Crystal; System; Theory; Shortest non-bonded adsorbate C to surface H distance [angstrom]
acetone adsorbed on diamond(100)-(2×1), with one H on each dimer atom; not dissociated, surface concentration 0.99E14 cm-2; r²SCAN+rVV10; 2.60